Calculated properties

Calculations on TlLa3O6 in Cmc21 with r2SCAN meta-GGA yield a heat of formation of -2.98 eV/atom.
Calculations on SnNi9Fe2 in P4/mmm with r2SCAN meta-GGA yield a heat of formation of -0.11 eV/atom.